First-principles data

formula, symmetry, system, functional, remark, result
a-In–Ga–Zn–O with cation ratio In:Ga:Zn = 3:1:2, -, "Zn atom (bonded to 5 O; 3.62 Å from the defect) at interstitial H (charge -1; as a hydroxyl; nearest metals Ga at 2.4 Å, Ga at 2.5 Å, In at 2.6 Å, In at 2.7 Å and Zn at 3.2 Å)", r2SCAN, "such values missed their lab check; a learned potential made the glass; it may ionize in a larger cell; metals trap two of the electrons, and in HSE06 such forms are almost never as stable as charge +1", ⁶⁷Zn quadrupole coupling C_Q (eQV_zz/h) 8.9 MHz; EFG tensor asymmetry 0.38
"hydroxylated monoclinic HfO2(-111), with 2.3 terminal OH and 2.3 bridging OH per nm²", -, "surface Hf atom (bonded to 6 O, and to O of the adsorbate; 1.6 Å below the adsorbate-free surface's top heavy atom) beside the adsorbed product of the step O-H* + O-Zr(OH)3* → (O)2Zr(OH)2* + H2O (earlier: ZrCl4 binds at O-H and loses Cl as HCl, then H2O replaces the grafted group's Cl with OH, releasing HCl (three times)), coverage 0.76 per nm²", r2SCAN ΔSCF on r2SCAN+rVV10 geometries, "its lab check passed, but had no case like this; its calibration, in a metal, may not carry over; the product may have lower forms; less sure for a transition metal in a compound", "Hf 4f7/2 BE (vs. E_vac of the adsorbate-free surface, one-point calibration to experiment) 21.60 eV"
"Ge–O bond cleavage in Ge(OH)3-OSiH3, a cluster model of oxidized SiGe, via acidic hydrolysis with H3O⁺ in aqueous solution", -, "6 additional explicit water molecules, 1 M etchant, associative mechanism", LC-ωPBE-D3(BJ)/SMD//B3LYP-D4, "this method missed its lab check; probably too high, as the hydronium must stay beside the bond", "Gibbs free energy of the reactant complex relative to the separated reactants at 25 °C 25.7 kJ/mol; G_rel of the 1st TS (forming Ge–O bond, 25 °C, zero at separated reactants) 44.7 kJ/mol; G(first intermediate, adduct) − G(separated reactants) at 25 °C 45.8 kJ/mol; G_rel of intermediate 2 (adduct, 25 °C, reference: reactants at infinite separation) 46.5 kJ/mol; free-energy change from the separated reactants to the third transition state at 25 °C (breaking of the Ge-O bond and transfer of 2 H) 51.6 kJ/mol; ΔGPC relative to isolated reactants (T = 25 °C) 28.6 kJ/mol"
gas-phase dissociative ionization e⁻ + Sc(NH2)(OEt)2 → Sc(NH2)(OEt) + OEt⁺ (rearranged) + 2 e⁻, -, -, PBE0-D3(BJ)//ωB97X-D3(BJ), not checked against measurements, 0 K thermochemical limit for the reaction 11.18 eV
"one Ag adatom at the A step of Re(0001), the step with a square microfacet", -, -, transition-state theory on PBEsol with r2SCAN+rVV10's prefactor, the same calculation in r2SCAN+rVV10 missed its lab check on barriers, single-path rate of adatom descent at the step via the hopping mechanism at 25 °C 9.4e+06 s⁻¹; single-path rate of adatom descent at the step via the hopping mechanism at 100 °C 1e+08 s⁻¹; single-path rate of adatom descent at the step via the hopping mechanism at 250 °C 1.5e+09 s⁻¹; single-path rate of adatom descent at the step via the hopping mechanism at 400 °C 6.7e+09 s⁻¹
Sb at one N site 0.8 Å deep in the N-terminated ε-TaN(10-11) slab, -, structural relaxation displaces antimony from the site, r2SCAN+rVV10 on rescaled rev-vdW-DF2 geometries, the same calculation in rev-vdW-DF2 missed its lab check on pure metals, "E_f(Sb_N), Sb reference SbH3(g) − 3/2 H2, removed N to NH3(g) − 3/2 H2 -0.44 eV; impurity segregation energy, E(this site) − E(same site type 4.8 Å deep) -9.35 eV"
Co, Fm-3m, "H atom adsorption on the (111) surface, H in the fcc hollow at the step of unreconstructed (332) (11.3 Å terraces, B step: close-packed, triangular microfacet), one H per 7.3 Å of step length, H–Co coordination 1 (step foot) + 2 (terrace)", PBEsol, not checked against measurements; on a coarse k-mesh; may be a saddle, site energy referenced to the most favourable position at the step 0.19 eV
β-N4Si3, -, "Ti–P complex (Ti_{Si}–P_{Si}), charge 0, spin 1/2, about C1 symmetry, nucleus: Si with 4 N at 1.68 to 1.76 Å, 2.99 Å from the atom with the most spin", r2SCAN on HSE06 geometries, the isotropic part lacks core polarization, isotropic ²⁹Si hyperfine parameter A_iso -14.9 MHz; anisotropic ²⁹Si hyperfine constant b (A∥ = a + 2b) 0.58 MHz
"initially bare tetragonal SrTiO3(001), SrO-ended, after adsorbing 0.8 HBr per nm²", -, 1.21 nm² cell, r2SCAN+rVV10, from a provisional projection, "mean ICOHP of the intact Sr–O back bonds before modification, for surface Sr bonded to 1 Br of the added atoms -0.62 eV; final-state average ICOHP of the unbroken back bonds to O of surface Sr atoms having 1 added Br neighbours -0.63 eV"
LaCl3(10-10), -, "reaction La* + 3 Cl* + H(Me2amd)(g) → La vacancy + LaCl2(Me2amd)(g) + HCl(g) (Me2amd = N,N'-dimethylacetamidinate) at a top La atom (originally bonded to 8 Cl), 1.96 nm² cell", HSE06-D3(BJ)//r2SCAN+rVV10, r2SCAN+rVV10 missed its lab check on which materials etch, energy of the overall reaction per atom removed 5.22 eV
1L-HfS2 on polar 1L-CuBiP2S6, -, "√3×√3 overlayer rotated by 30° on a 1×1 polar layer strained to match it, the polar layer's out-of-plane polarization pointing into HfS2, which sits on the side holding the Cu", rev-vdW-DF2, not checked against measurements, valence-band offset ΔEv (HfS2 minus polar layer) -0.440 eV; HfS2 VBM with respect to the vacuum level below the polar layer -6.802 eV; CB offset of HfS2 measured from the polar layer's CB edge -1.279 eV; ECB of HfS2 on the vacuum scale (zero in the vacuum beneath the polar layer) -5.620 eV
4H-SiC, P63mc, "Al on Si's site next to Sc on Si's site, in its lowest form at each charge", DD-r2SCAN, the spin is unsure; not checked against measurements, lowest principal elastic dipole moment at charge 0 (positive sign: defect expands the lattice) 12.0 eV; intermediate eigenvalue of the elastic dipole tensor in charge state 0 (positive for lattice expansion) 21.1 eV; largest principal value of the elastic dipole tensor in charge state 0 (positive for lattice expansion) 21.2 eV
VN, P-6m2, Hf on V's site, r2SCAN, not checked against measurements, solution energy of Hf relative to bulk Hf and bulk V 0.97 eV
gas-phase ligand exchange NiCl2 + SiH3N(CH3)2 → Ni(N(CH3)2)Cl + SiH3Cl, -, -, ωB97M-V//ωB97X-D3(BJ), not checked against measurements; the saddle lies below the separated products, enthalpy barrier at 298 K with respect to the free reactants on the triplet potential energy surface 7.5 kJ/mol
polar orthorhombic (Pca21) Hf0.5Zr0.5O2 with N on 3.12% of the anion sites and F on 3.12% of the anion sites, -, "stress-free, single Hf16Zr16O60N2F2 special quasirandom structure, collective polarization reversal through the Pbcm intermediate with oxygen crossing the cation planes", r2SCAN, not checked against measurements, "barrier height for polarization switching 161.4 meV per formula unit; relative energy of the reversed state (initial state = 0, dopants not redistributed) 11.2 meV per formula unit; spontaneous polarization Ps (half the switched charge along c) 67.4 μC/cm²"
amorphous oxide of In and Ga in the atomic ratio 1:5, -, "In atom (with a share of the trapped electrons; neighbours O at 2.11, 2.12 and 2.13 Å; nearest metal Ga at 2.62 Å; 5.15 Å from the defect) at an O vacancy holding one H (charge -1; as H on metal; the missing O was bonded to 3 Ga; nearest metals Ga at 1.8 Å, Ga at 1.8 Å, Ga at 2.6 Å, Ga at 3.4 Å and Ga at 3.5 Å)", HSE06 on r2SCAN geometries, "such values missed their lab check, which had only other elements; a learned potential made the glass; metals trap two of the electrons, and in HSE06 such forms are almost never as stable as charge +1; includes a lasting rearrangement of the glass", C_Q(¹¹⁵In) -300 MHz; EFG tensor asymmetry 0.39
bare Ir(111), -, "C atom (in C6H18HfN3; bonded to 3 H and N; C-N 1.47 Å; one of 5 alike) of the adsorbed product of the step Hf(NMe2)4 → Hf(NMe2)3* + NMe2*, coverage 0.98 per nm²", PBEsol ΔSCF on r2SCAN+rVV10 geometries, not checked against measurements; the product may have lower forms, "core-level C 1s binding-energy shift (relative to C bonded to 3 H and N in gaseous Hf(NMe2)4, a mean over 8 such atoms, after adding the adsorbate-free surface's work function) -0.02 eV"
Al3Zr4, P6/mmm, "C at a vacancy of Al near Al on Zr's site, substituting one 2d Zr atom", r2SCAN, not checked against measurements, "E_f − E_f,min for C sites, Zr-rich limit bounded by zero native defect formation energy 3.37 eV; E_f − E_f,min for C sites, Al-rich limit bounded by zero native defect formation energy 2.04 eV; E_f − E_f,min for C sites at mid-range chemical potentials 2.71 eV"
amorphous In-Zn oxide (In:Zn = 1:5), -, "Zn atom (bonded to 4 O; 3.72 Å from the defect) at interstitial H (charge -1; as a hydroxyl; nearest metals Zn at 2.4 Å, Zn at 2.4 Å, Zn at 2.7 Å, Zn at 2.7 Å and Zn at 3.0 Å)", LAK on r2SCAN geometries, "such values missed their lab check; a learned potential made the glass; it may ionize in a larger cell; metals trap two of the electrons, and in HSE06 such forms are almost never as stable as charge +1; includes a lasting rearrangement of the glass", ⁶⁷Zn quadrupole coupling C_Q (eQV_zz/h) -25.3 MHz
gaseous Ti(OMe)4(SMe2), -, name: (dimethyl sulfide)tetramethoxotitanium, ωB97X-D3(BJ), -, maximum bond angle θ(O-Ti-S) 178 °
amorphous In-Ga oxide (In:Ga = 3:1), -, "In atom (with a share of the trapped electrons; neighbours O at 2.11, 2.15 and 2.17 Å; nearest metal In at 2.71 Å; 2.01 Å from the defect) at an O vacancy with one H 3.7 Å away (charge -1; as H on metal; the missing O was bonded to 2 In and 1 Ga; the metals nearest to the vacant site are In at 2.0 Å, In at 2.0 Å, In at 3.4 Å, In at 3.4 Å and In at 3.5 Å)", r2SCAN, "a learned potential made the glass; metals trap two of the electrons, and in HSE06 such forms are almost never as stable as charge +1", defect-induced increase in the s-electron population of the atom's sphere 0.22
the gas-phase protolysis BBr3 + HN(CH3)2 → BBr2N(CH3)2 + HBr, -, -, r2SCAN-D4//ωB97X-D3(BJ), the same calculation in ωB97M-V missed its lab check on activation energies, enthalpy of the singlet transition state relative to the separated reactants at 298 K -34.8 kJ/mol
polar orthorhombic (Pca21) Hf0.5Zr0.5O2 with Cr on 12.5% of the cation sites and compensating vacancies on 3.12% of the O sites, -, "stress-free, single Hf14Zr14Cr4O62 special quasirandom structure, collective polarization reversal through the Pbcm intermediate with oxygen crossing the cation planes", r2SCAN+rVV10, -, V/N_cation at the transition state 32.02 Å3; calculated E_gap (at the transition state) 1.82 eV
"CHCCHC* → CCHCC* + H*, Al/Cu-terminated θ-CuAl2(101)", -, -, optB88-vdW//rev-vdW-DF2, the same calculation in rev-vdW-DF2 missed its lab check, transition-state energy relative to the adsorbed reactant 1.61 eV
the gas-phase dissociative ionization e⁻ + FeCp(OH) → FeCp⁺ + OH + 2 e⁻, -, -, CCSD(T)//ωB97X-D3(BJ), not checked against measurements, 0 K thermochemical limit for the reaction 11.30 eV
the aqueous cleavage of the Si-N bond of SiH(OH)2-NHSiH3 (a cluster model of silicon nitride) by water (helped by NH3), -, "3 further explicit waters, etchant at 1 mol/L, associative path", LC-ωPBE-D3(BJ)/SMD//B3LYP-D4, "this method missed its lab check; in ωB97M-V/SMD it lies below a neighboring minimum, so is no barrier from that side", ΔG‡ for Si-N bond cleavage via TS3 measured from the separated reactants at 25 °C 23.9 kJ/mol
Sn monomer on Rh(110), -, -, transition-state theory on PBEsol, the same calculation in r2SCAN+rVV10 missed its lab check on barriers, per-path rate constant for hopping in the direction with the second-lowest barrier at 25 °C 2.9e-11 s⁻¹; per-path rate constant for hopping in the direction with the second-lowest barrier at 100 °C 1.1e-06 s⁻¹; per-path rate constant for hopping in the direction with the second-lowest barrier at 250 °C 0.20 s⁻¹; per-path rate constant for hopping in the direction with the second-lowest barrier at 400 °C 160 s⁻¹
"GaN(10-10), with one NH2 on each top Ga and one H on each top N", -, "band of the wag of NH2 bonded to Ga and Hf (one mode per cell) at the reacting site after the step N-H* + HfCl4 → N-HfCl3* + HCl, 1.0 nm² cell", PBEsol, "not checked against measurements; the product may have lower forms; rough, from few k-points", "IIR per cell (in-plane, x + y) 170 km/mol"
Mn-for-Si substitution at the (101) twin boundary of MnP-structure NiSi, -, solute coverage of 1.98 nm⁻², LDA + Landauer transport, the same calculation in r2SCAN missed its lab check on pure metals' clean boundaries; a lower structure may exist; what a magnetic solute adds depends strongly on the functional; may not be converged, specific resistance for spin-up electrons 4.63 fΩ m²; specific resistance of the spin-down channel 4.57 fΩ m²
AlRu, Pm-3m, "under uniaxial tension along [210], all other stress components relaxed", r2SCAN, past the first instability in r2SCAN, elastic strain energy per atom under a tensile strain of 17.5% 250.4 meV/atom; elastic strain energy per atom under a tensile strain of 19.1% 287.0 meV/atom; elastic strain energy per atom under a tensile strain of 19.7% 301.0 meV/atom; elastic strain energy per atom under a tensile strain of 20% 309.3 meV/atom; elastic strain energy per atom under a tensile strain of 20.6% 323.7 meV/atom; elastic strain energy per atom under a tensile strain of 21.2% 336.8 meV/atom
the gas-phase protolysis Pt(CH3)3Cp + HCOOH → Pt(HCOO)(CH3)3 + CpH, -, -, ωB97M-V//ωB97X-D3(BJ), -, Eckart transmission coefficient for the highest-energy transition state at 100 °C 4.5; Eckart transmission coefficient for the highest-energy transition state at 200 °C 2.5; Eckart transmission coefficient for the highest-energy transition state at 300 °C 1.9; Eckart transmission coefficient for the highest-energy transition state at 400 °C 1.6
interstitial C near the interface between nitrided SiO2 and the (11-20) face of 4H-SiC, -, "0.9 Å deep into amorphous SiO2 (interface 2), Q = +2 bonded to 1 N, Q = -2 bonded to 1 H + 1 O + 2 Si", HSE06, one site in one model; the defect moves or rebonds away from this site; this method missed its lab check, U_eff (q = 0) 2.76 eV